Computed values

Task: estimate the DFT-PBEsol result for Mo2N in R-3m (-2.25% biaxial strain in the (0001) plane).
Answer: N(E) within ~0.2 eV of E_F 0.555 states/eV per atom and Fermi velocity averaged over the Fermi surface 4.148 10⁵ m/s

Q: What does DFT-PBE give for In₂GaAl₄P₇ in Imm2, no. 44?
A: The length of lattice vector a is 3.977 Å, the lattice parameter b is 27.86 Å, the c-axis lattice parameter is 5.635 Å, the density is 3.320 g cm⁻³ and the mean nearest-neighbour (NN) spacing is 2.407 Å.

Q: What does PET-MAD-S 1.6 (machine-learned potential) give for GaAlP2 in Pm (Pm order with 56% unlike pairs)?
A: The energy difference ΔE with respect to the Pm arrangement having 44% dissimilar-atom pairs is 0.378 meV atom⁻¹.

Task: estimate the DFT-PBEsol result for Co₄NiSi₁₀ in I4/m, no. 87 (-2.25% (001) biaxial strain).
Answer: computed VBM–CBM gap 0.0 eV